* ScB2N3 [Fmm2]: LDA electronic density of states near the Fermi level (within about 0.2 eV) 0.256 states/eV per atom
* tetragonal NiCoRuSi6 [I4mm], under 6 GPa: r2SCAN electronic density of states near the Fermi level (within about 0.2 eV) 0.303 states/eV per atom